silicon doped with 3×10¹⁶ cm⁻³ gallium and strained by +0.6%; VASP (PBEsol); dopant ionisation energy 39.0 meV; temperature of free-carrier freeze-out 128 K
Si with 9×10¹⁴ cm⁻³ Al at +0.36% strain; effective-mass theory with HSE06 parameters and dopant level; dopant ionisation energy 43.2 meV; root-mean-square radius 2.51 nm